First-principles data

formula  symmetry  system  method  result
AgIn₅Te₈  P4̄2m  (001) surface plane, outermost layer half a layer of Ag, subsurface 2 Te  r2SCAN+rVV10  outward shift δz of outer Ag atoms with respect to mid-slab -1.28 Å
ordered Mg₁.₅Zn₀.₅In  P4/mmm  (103) surface plane, outermost layer Mg, subsurface In  DFT-r2SCAN  outward shift δz of outer Mg atoms with respect to mid-slab -0.05 Å
YO(OH)  P21/m  (100) surface, ending in H over 2 O  DFT-r2SCAN  outward shift δz of outer H atoms with respect to mid-slab -0.04 Å
MoTe₂  P6̄m2  (0001) surface plane, outermost layer Te, subsurface Mo  r2SCAN+rVV10  outward shift δz of outer Te atoms with respect to mid-slab 0.00 Å